First-principles data

Task: estimate the r2SCAN+rVV10 result for the band of the Si-O stretch of OH bonded to Si (mixed with the antisymmetric Si-O stretch of OH bonded to Si; the higher in wavenumber of 2 such; 3 modes per cell) at the reacting site after the step O-H* + HfCl4 → O-HfCl3* + HCl on α-quartz SiO2(0001) with 9.7 geminal silanols per nm² (1.4 nm² cell) (remark: not checked against measurements; the product may have lower forms).
Answer: infrared intensity (per cell, field normal to the surface) 52 km/mol